Computed values

When CuO2F6 (P-1) (at 1 gigapascals) is calculated with r²SCAN+D3(BJ), the largest spin moment on one atom is 0.321 μB.